DFT results

[PBEsol] HfN2Zr(110) surface (space group P4/mmm, No. 123), 6.8 Å thick film: work function = 2.3 eV
[PBE+D3(BJ)] HfS2TaTe2 (space group P2/m, No. 10): a-axis length = 6.193 Å, b lattice parameter = 3.541 Å, c-axis length = 6.415 Å, density = 8.043 g/cm3, average distance from each atom to its closest neighbor = 2.598 Å, cell angle beta (conventional cell) = 95.04 °
[PBEsol] Al2N5Sc3 (space group C2/m, No. 12), point defect Al_Sc⁰ (site 1 of 2), 30-site supercell: average outward displacement of the defect's nearest neighbors = -0.073 Å, displacement d_max of the most displaced host atom = 0.089 Å
[PBE+D3(BJ)] 2H-I2Pb, two-dimensional crystal, 4 monolayers: average distance from each atom to its closest neighbor = 3.241 Å, thickness between the outermost atoms = 24.74 Å, average interlayer distance d = 6.981 Å
[r²SCAN] BaEuSi4 (space group P-3m1, No. 164), point defect C_i⁰, supercell size: 24 atoms, reference: pure elements (remark: doubtful: it includes the strain energy of another functional's geometry): formation enthalpy = 2.2 eV
[PBEsol] GaInTe5(100) surface (space group I-4, No. 82), 7.9 Å thick film: EA = 4.1 eV
[r2SCAN+D4] As3GaIn2, (11-20)-oriented film, parent-cubic {110} orientation, thickness of about 11 Å, with replacement of the outermost arsenic by antimony: calculated smallest valence-to-conduction band gap at the same k-point = 0.998 eV
[PBEsol] GeO8Si3 (space group C2/m, No. 12), point defect Ge_Si⁰ (site 2 of 2), supercell size: 36 atoms, reference: pure elements: formation enthalpy = 3.3 eV
[PBE] Al3InN4 (space group Cmmm, No. 65): density = 5.411 g/cm3, average distance from each atom to its closest neighbor = 2.083 Å, a-axis length = 6.038 Å, b lattice parameter = 8.520 Å, c-axis length = 3.004 Å, mean Al–neighbor distance (6 nearest neighbors) = 2.100 Å
[PBEsol] SiC (space group P63/mmc), neutral Si vacancy, 48-atom cell: average outward displacement of the defect's nearest neighbors = 0.095 Å, displacement d_max of the most displaced host atom = 0.461 Å
[HSE06] HfSnO4 (space group Cmmm), neutral Sn vacancy, under +3% of biaxial strain in the (001) plane ({001} on the underlying tetragonal axes), 24-atom cell: calculated width of the largest electronic gap close to EF = 1.942 eV, calculated E_LUMO − E_HOMO = 0.104 eV, total magnetic moment per cell = 4 Bohr magnetons, largest local magnetic moment (spin contribution) = 0.708 Bohr magnetons
[SevenNet-l3i5 (machine-learned potential)] Al2F10FeMn (space group C2/m, No. 12): atomic volume = 12 Å³ per atom
[optB88-vdW] Ag2Cd (space group Immm, No. 71) (remark: doubtful: it includes the strain energy of another functional's geometry): formation enthalpy = 0.0 eV per atom
[PBEsol] C15 HfZn2, point defect Nb_Hf, 1 of 8 replaced: energy of substitution = 0.2 eV
[PBEsol] Ga3N2As (space group Imm2), (100) surface, 6.9 Å film: EA = 4.0 eV
[PBEsol] alpha-quartz GeO2 (space group P3121), Ga substituting for Ge, 16.7% Ga: total magnetic moment per cell = 1 Bohr magnetons
[rev-vdW-DF2] Mo3S8W (space group Pmm2, No. 25), point defect V_S⁰ (site 3 of 4), 24-site supercell: average outward displacement of the defect's nearest neighbors = -0.038 Å, displacement d_max of the most displaced host atom = 0.047 Å
[PBE] GeI2, point defect V_Ge⁰ in a sheet, 36-site supercell: thickness between the outermost atoms = 3.501 Å, average outward displacement of the defect's nearest neighbors = 0.061 Å, displacement d_max of the most displaced host atom = 0.112 Å
[r2SCAN+rVV10] AuCd-type IrMo(100) surface, 13.4 Å thick film: D(E) averaged from about 0.2 eV below to about 0.2 eV above EF = 0.729 states/eV per atom
[SevenNet-l3i5 (machine-learned potential)] Al2As4Ga3P (space group R3m, No. 160): formation enthalpy = -0.4 eV per atom
[r²SCAN] GeSi(001) surface (space group C2/c, No. 15), H-terminated 13.9 Å slab (remark: doubtful: it includes the strain energy of another functional's geometry): surface energy referenced to the bulk and molecular H2 = 0.577 J m-2
[PBE] YMnAs2 (space group P4/nmm): D(E) averaged from about 0.2 eV below to about 0.2 eV above EF = 0.420 states/eV per atom, spin polarization near EF = 1.53 %, largest local magnetic moment (spin contribution) = 1.875 Bohr magnetons
[PBE] Sr2NF, (11-20) film, about 8 Å thick ({110} on the underlying cubic axes): EA = 1.9 eV
[PET-MAD-S 1.6 (machine-learned potential)] Ag2Na (space group Fd-3m, No. 227), point defect H_i⁰, 24-atom cell, Na-rich growth conditions: formation enthalpy = 0.3 eV